Within PBEsol, Y substituting for La in LaTiGe3 in P63/mmc (1 in 6) is found to have a DOS within ~0.4 eV of EF of 0.317 states/eV per atom. Within r²SCAN+SOC, a neutral La interstitial (La_i) in La8SiSb5 in I-4, tetragonal (28 atoms per supercell) is found to have a DOS within ~0.4 eV of EF of 0.833 states/eV per atom. An In substitutional on Zn (InZn) in ZnCu2Sc2 in P4/mbm, tetragonal (1 out of 6) was studied in PBEsol, where its DOS within ~0.4 eV of EF equals 0.795 states/eV per atom. NbTi4CN4 in R3m, rhombohedral was studied in HISS, where its DOS within ~0.4 eV of EF equals 0.286 states/eV per atom. A neutral Rh interstitial in Ba6RhSb2 in P31m (27-atom cell) was studied in PBEsol, where its DOS within ~0.4 eV of EF equals 0.701 states/eV per atom. A Ga substitutional on Zn (GaZn) (12-fold site) in Zn3Zr3N in Fd-3m, cubic (1 out of 12) was studied in vdW-DF-cx, where its DOS within ~0.4 eV of EF equals 0.648 states/eV per atom. Within r²SCAN+rVV10, Y2Fe3Al in P63/mmc is found to have a DOS within ~0.4 eV of EF of 1.036 states/eV per atom, a spin polarisation of the electronic states near the Fermi level of -44.92 % and a max. atomic spin moment ms of 2.549 Bohr magnetons. Ca3AuIn3Ge2 in P31m was studied in r²SCAN+rVV10, where its DOS within ~0.4 eV of EF equals 0.193 states/eV per atom.